When Fr2 Ni3 S4 (1 1 0) (Fmmm) (10.1 Å film) is calculated with r2SCAN+rVV10, the magnetic moment per atom is 0.1 μB per atom.

When a sheet of As1 Mn1 S4 (C2/m) (2 layers) is calculated with LDA, the magnetic moment per atom is 0.3 μB per atom.

We ran r²SCAN on Fe2 Na2 O1 Se2 (1 0 0) (I4/mmm) (10.0 Å film) and found that its magnetic moment per atom is 1.1 μB per atom.

When Mn2 Ni4 Zn3 (1 0 0) (C2/m) (11.2 Å film) is calculated with LDA, the magnetic moment per atom is 0.9 μB per atom.

We ran r²SCAN on F8 Ni1 Y2 (0 0 1) (C2/m) (8.6 Å film) and found that its magnetic moment per atom is 0.2 μB per atom.

When N2 V1 Zr2 (0 0 1) (C2/m) (11.0 Å film) is calculated with r2SCAN+SOC, the magnetic moment per atom is 0.3 μB per atom.

We ran HSE06 on Al3 Co2 Zn1 (1 0 1) (P4/mmm) (10.9 Å film) and found that its magnetic moment per atom is 0.3 μB per atom.

We ran LDA on TaNbWVS8 (Pmm2) (remark: doubtful) and found that its magnetic moment per atom is 0.0 μB per atom.